{"formula": "SrPdAg4", "sg": "F-43m", "case": "La substituting for Sr, 1 in 4", "xc": "r2SCAN", "substitution energy [eV]": -0.7}
{"formula": "Ra2YOsO6", "sg": "Fm-3m, cubic", "case": "Ba on the Ra site (Ba_Ra), site fraction 1/8", "xc": "HSE06", "remark": "not the ground state; doubtful: it includes the strain energy of another functional's geometry", "substitution energy [eV]": -0.4}
{"formula": "Ca2Ir5B4", "sg": "Fmmm", "case": "Cu substituting for Ir (site 3 of 3), 1 in 15", "xc": "TM", "remark": "doubtful: it includes the strain energy of another functional's geometry", "substitution energy [eV]": 1.5}
{"formula": "ordered Cd0.5Hg0.5S0.25Se0.75", "sg": "Pm, monoclinic", "case": "Te on the S site (Te_S), site fraction 1/4", "xc": "PBEsol", "substitution energy [eV]": 0.4}
{"formula": "Ca3PdAg2", "sg": "P4/mmm, tetragonal", "case": "Ni on the Pd site (Ni_Pd), site fraction 1/4", "xc": "r2SCAN", "substitution energy [eV]": 1.7}
{"formula": "Ag3AsO4", "sg": "P-43n, cubic", "case": "Co on the As site (Co_As), site fraction 1/4", "xc": "HSE06", "remark": "doubtful: it includes the strain energy of another functional's geometry", "substitution energy [eV]": 4.0}
{"formula": "YbAu2", "sg": "I4/mmm, tetragonal", "case": "Y on the Yb site (Y_Yb), site fraction 1/9", "xc": "PBEsol", "substitution energy [eV]": -0.5}
{"formula": "Zr3C2S", "sg": "P63/mmc, hexagonal", "case": "Si on the C site (Si_C), site fraction 1/16", "xc": "PBEsol", "substitution energy [eV]": 2.3}
{"formula": "ordered Mg0.5Zn1.5SiO4", "sg": "Imm2, orthorhombic", "case": "Au on the Mg site (Au_Mg), site fraction 1/4", "xc": "rev-vdW-DF2", "remark": "doubtful: it includes the strain energy of another functional's geometry", "substitution energy [eV]": 7.5}
{"formula": "MoPd7", "sg": "Fmmm, orthorhombic", "case": "Cu on the Pd site (Cu_Pd) (next to 2 Mo and 10 Pd), site fraction 1/28", "xc": "MACE-MPA-0 (machine-learned potential)", "substitution energy [eV]": 0.1}
{"formula": "Rb2PdI2Br4", "sg": "I4/mmm, tetragonal", "case": "Cl on the Br site (Cl_Br), site fraction 1/16", "xc": "PBEsol", "substitution energy [eV]": -0.2}
{"formula": "ordered In0.75Ga0.25Se0.5S0.5", "sg": "P3m1, trigonal", "case": "Al on the In site (Al_In) (site 4 of 6), site fraction 1/18", "xc": "r2SCAN+D3(BJ)", "substitution energy [eV]": -0.6}